Computed values

* ScIn3AlN5 (Imm2), (100) surface, 5.1 Å film: r2SCAN meta-GGA (remark: doubtful: the cell's symmetry or starting geometry may have kept it from a lower structure) E_surf 1.70 J m⁻²
* Sr4SbTe2Cl (I4/mmm), (100) facet, 6.5 Å film: HSE06 hybrid DFT E_surf 0.29 J m⁻²